According to GGA-PBE, a (010) slab of cadmium stannate (#55) (14.9 Å slab) has an EA of 5.25 eV.